Compound	Space group	Case	Functional	Remark	Result
tetragonal Pd4RhY5(101) surface	P4/mmm, #123	film thickness 13.5 Å	PET-OMAD-S (machine-learned potential)	-	surface energy 1.39 J/m2
NiS2	-	Pt on the Ni site in a sheet, sublattice concentration 1/8	LDA	doubtful: it includes the strain energy of another functional's geometry	substitution energy 0.07 eV
monoclinic ZnCd5Te6	Pm, #6	P on the Te site (site 5 of 6), sublattice concentration 1/12	HSE06	-	calculated widest gap near the Fermi level 1.519 eV; calculated gap between filled and empty levels 0.000 eV
Nb3Au2	I4/mmm	Pb substituting for Au, 1 in 10	PBEsol	-	substitution energy 1.14 eV
YAu4Sn	P4/mmm	(110) surface, 10.3 Å film	LDA	doubtful: it includes the strain energy of another functional's geometry	surface energy 1.01 J/m2
L12 Al3Ti	Pm-3m, #221	-	PBEsol	-	density of states within about 0.2 eV of the Fermi level 0.599 states/eV per atom; mean Fermi velocity 5.058 10⁵ m/s
tetragonal RhRuSrSi2	I-4m2, #119	-	LDA	-	density of states within about 0.2 eV of the Fermi level 0.431 states/eV per atom
orthorhombic ZnBeS2(010) surface	Pmc21, #26	film thickness 18.8 Å	mTASK	-	electron affinity 1.53 eV
Cr2NiB2	Immm	(010) surface, 10.8 Å film	HSE06	doubtful: it includes the strain energy of another functional's geometry	surface energy 3.58 J/m2
hexagonal NiMg2Si(11-20) surface	P63/mmc, #194	film thickness 6.1 Å	MS-PBEl	-	calculated band gap 0.00 eV
zinc blende GaSb	-	Pt on the Ga site, sublattice concentration 1/16	AM05	doubtful: it includes the strain energy of another functional's geometry	substitution energy 0.42 eV
fluorite CaF2	-	Nb on the Ca site, 5% Nb doping	PBEsol+SOC	doubtful: a missing or small moment may come from starting with too little spin, or none	net spin moment of the cell 1.006 μB; largest spin moment on one atom 0.784 μB
tetragonal Mn2YGeSi(100) surface	I4mm, #107	film thickness 7.7 Å	r2SCAN	-	work function 4.22 eV
orthorhombic Ti2BN(100) surface	Cmcm, #63	film thickness 4.7 Å	r2SCAN	-	density of states within about 0.2 eV of the Fermi level 0.671 states/eV per atom
orthorhombic NiPt6Fe5	Cmmm, #65	neutral Fe vacancy (site 1 of 3), 36 atoms/cell	PBEsol	-	density of states within about 0.4 eV of the Fermi level 0.931 states/eV per atom; spin polarisation near the Fermi level -36.92 %; net spin moment of the cell 49.99 μB; largest spin moment on one atom 3.074 μB
orthorhombic Hf2N(010) surface	Pnnm, #58	film thickness 5.4 Å	r2SCAN+D3(BJ)+SOC	-	density of states within about 0.2 eV of the Fermi level 1.006 states/eV per atom
tetragonal AlRuMo(110) surface	I4mm, #107	film thickness 6.2 Å	HSE06	doubtful: it includes the strain energy of another functional's geometry	surface energy 2.66 J/m2
monoclinic In3AuSr2	Cm, #8	-	PBEsol	-	elastic Debye temperature 200.2 K
LaAu3Ge	Cm	(010) surface, 13.0 Å film	r2SCAN	doubtful: it includes the strain energy of another functional's geometry	surface energy 0.99 J/m2
InSbO3	R-3	sheet, 1 layer	r2SCAN+D3(BJ)	-	ionization potential 5.78 eV
monoclinic VK2Br6(110) surface	C2/m, #12	film thickness 11.7 Å	HSE06	-	surface energy 0.05 J/m2
Y2ScGe2	P4/mbm	(100) surface, 7.3 Å film	PBEsol	-	surface energy 1.64 J/m2
trigonal Cu2Ni(0001) surface	P-3m1, #164	film thickness 12.2 Å	r2SCAN	-	mean distance to the nearest neighbour 2.479 Å; distance between the film's outermost nuclei 10.16 Å; shortest distance between two atoms 2.473 Å
monoclinic Zn2CdO3	Pm, #6	N on the O site (site 4 of 6), 8.33% N doping	r2SCAN	-	calculated gap between filled and empty levels 0.183 eV
MgNaRbO2	-	(001) film, with a thickness of about 9 Å, orientation given in the ordered crystal's own axes	MVS	-	ionization potential 3.58 eV
tetragonal Co8V	I4/mmm, #139	-	PBEsol	doubtful	lattice constant a 7.379 Å; lattice constant c 3.467 Å; density 9.192 g/cm³; mean distance to the nearest neighbour 2.432 Å; shortest distance between two atoms 2.423 Å
rhombohedral Ge4S2SeTe(11-20) surface	R3m, #160	film thickness 9.8 Å	HSE06	-	electron affinity 3.91 eV
TaRuCo	P63/mmc	(10-10) surface, 3.6 Å film	HSE06	-	work function 4.17 eV
tetragonal Cd3MgPo4	I-42m, #121	-	HSE06	-	calculated widest gap near the Fermi level 0.580 eV; calculated gap between filled and empty levels 0.580 eV
triclinic PtTeSeS3	P-1, #2	-	HSE06	doubtful: it includes the strain energy of another functional's geometry	energy of mixing from PtTeSe4 and PtTeS4 in the C2/m structure -1.556 meV/atom
monoclinic La8P4SeS2	C2/m, #12	-	HSEsol	-	density of states within about 0.4 eV of the Fermi level 0.430 states/eV per atom; energy of mixing from La8P4S3 and La8P4Se3 in the C2/m structure -0.413 meV/atom
rhombohedral Al3In2P4Sb(11-20) surface	R3m, #160	film thickness 4.1 Å	HSE06	-	electron affinity 3.41 eV